an O vacancy near the interface of amorphous SiO2 on β-Ga2O3(-201), 6.1 Å into the β-Ga2O3 from interface 1, at a site bonded to 4 Ga | HSE06 hybrid DFT (remark: one site in one model; not converged with the cell's size; this method missed its lab check) | (+2/0) trap energy level above the β-Ga$_{2}$O$_{3}$ valence band (E$_{T}$ − E$_{V}$): 3.30 eV | transition level below conduction band of β-Ga2O3 (+2/0): 0.89 eV | E$_{t}$ − E$_{v}$ (+2/0), a-SiO$_{2}$: 4.12 eV | E$_{C}$ − E$_{t}$ (+2/0, a-SiO$_{2}$): 3.35 eV